Calculated properties

When CaCdC4N4S4 (space group C2) is calculated with DFT (r2SCAN), the mean atomic volume is 19.5 Å³ per atom.

We ran PET-OMat-S (machine-learned potential) on RhPt$_{2}$Pd$_{8}$ (space group C2/m, #12) and found that its min. optical phonon freq. at Γ (imag. as negative) is 87.93 cm-1.

We ran hybrid DFT (HSE06) on a Sb dopant on a Ti site (Sb$_{Ti}$) in Rb$_{2}$TiBr$_{6}$ (space group Fm$\bar{3}$m, #225) (site fraction 1/4) (remark: doubtful) and found that its calculated largest gap near E$_{F}$ is 0.889 eV.

When Na$_{3}$Ba$_{2}$SrAsSb$_{2}$ (space group Amm2, #38) is calculated with DFT (r2SCAN), the calculated electronic band gap is 1.25 eV.

We ran DFT (LDA) on Ca$_{2}$Al$_{3}$ (space group Fdd2, #43) and found that its density of states within about 0.2 eV of the Fermi energy is 0.515 states/eV per atom.

When YTi$_{2}$Rh$_{3}$ (101) (space group P4/mmm, #123) (8.8-Å-thick slab) is calculated with DFT-PBEsol, the workfunction is 3.72 eV.

When NiTi$_{2}$O$_{5}$ (001) (space group Cmcm, #63) (4.9-Å-thick slab) is calculated with HISS, the calculated electronic band gap is 5.30 eV.

When neutral Cr on the Te site (Cr$_{Te}$) in CrNi$_{3}$Te$_{4}$ (space group P$\bar{4}$3m, #215) (32-site supercell, all Δμ = 0 relative to the elemental phases) is calculated with DFT-PBEsol, the ΔE$_{f}$ is 3.82 eV.

We ran DFT (r2SCAN) on an O dopant on a N site (O$_{N}$) (site 2 of 2) in Sc$_{5}$ZrN$_{6}$ (space group C2/m, #12) (site fraction 1/18) and found that its lattice constant a is 5.522 Å, its cell length b is 9.563 Å, its c-axis lattice parameter is 5.518 Å, its average distance from the dopant site to its 6 nearest neighbors is 2.293 Å and its ΔV/V (per-atom volumes) is -0.171 %.

We ran DFT (r2SCAN) on a neutral Ni-on-Co antisite in ZrCoNiZn (space group F-43m) (32-atom cell) (remark: doubtful: the cells may be in different spin or electronic states, so their differences needn't come from the stated change) and found that its density of states within about 0.4 eV of the Fermi energy is 0.467 states/eV per atom and its net μ$_{spin}$ per cell is 8.512 μ_B.

When Sn$_{3}$Ge$_{4}$C (11$\bar{2}$0) (space group P3m1, #156) (10.1-Å-thick slab) is calculated with WC, the density of states within about 0.2 eV of the Fermi energy is 0.307 states/eV per atom.

When LiTlHgTe$_{2}$ (space group C2/m, #12) is calculated with r2SCAN+SOC, the harmonic mean of the directional hole effective masses is 0.427 m_e.